Simulation summary

transition-state theory on rev-vdW-DF2//r2SCAN+rVV10 (no better than guessing on published processes) gives the initial uptake of bis(cyclopentadienyl)dihydridomolybdenum after the inhibitor acetylacetone (enol) (100 Pa; a layer with a one-molecule gap in each cell wherever it stays) on bare TiN(100) versus amorphous SiO2 with 4.1 OH per nm² (precursor partial pressure 10 Pa) (remark: this method missed its lab check on sticking probabilities; first steps on ideal surfaces, not a film's selectivity; one patch of a glass that a learned potential made; the limits are for a further step that takes 1 s or no time; the slab has a lower form; this approach missed its lab check on selectivity; uptake on SiO2 may be too high; uptake on TiN(100) may be too low) a lower-bound log₁₀ uptake-rate ratio, TiN(100)/SiO2, at 150 °C of -42.0, a lower-bound log₁₀ uptake-rate ratio, TiN(100)/SiO2, at 250 °C of -34.1, a lower-bound log₁₀ uptake-rate ratio, TiN(100)/SiO2, at 350 °C of -26.6, an upper bound on log10(r_TiN(100)/r_SiO2) at 150 °C of -31.0, an upper bound on log10(r_TiN(100)/r_SiO2) at 250 °C of -25.2 and an upper bound on log10(r_TiN(100)/r_SiO2) at 350 °C of -21.2.